First-principles data

## orthorhombic Sc2Pt3Pd3 [Pmmm, orthorhombic]
PBEsol results
remark: doubtful: two programs disagree under PBEsol
real part of the complex refractive index at 193 nm: 1.132

## orthorhombic AuZn5 [Cmmm, orthorhombic]
r2SCAN results
remark: doubtful: two programs disagree under PBEsol
real part of the complex refractive index at 193 nm: 0.658

## orthorhombic In6PSb5 [Pmmm, orthorhombic]
v2-sregTM results
real part of the complex refractive index at 193 nm: 0.350

## cubic NiPt3Si8 [Pm-3m, cubic], +1.2% (110) biaxial strain
r2SCAN results
remark: doubtful: two programs disagree under PBEsol
real part of the complex refractive index at 193 nm: 2.075

## orthorhombic Mo2RuCo5 [Amm2, orthorhombic]
r2SCAN results
real part of the complex refractive index at 193 nm: 0.936
imaginary refractive index (193 nm): 2.483

## Rb2Au6SnSi [R3m]
r2SCAN results
remark: doubtful: two programs disagree under PBEsol
real part of the complex refractive index at 193 nm: 1.190

## simple hexagonal Si [P6/mmm], started as Cmcm
r2SCAN results
real part of the complex refractive index at 193 nm: 0.540
imaginary refractive index (193 nm): 2.860
experiment: Si (Fd-3m): refractive index = 3.49 (at 1350 nm)

## Al4GaN4As [I-4m2]
r2SCAN results
real part of the complex refractive index at 193 nm: 2.628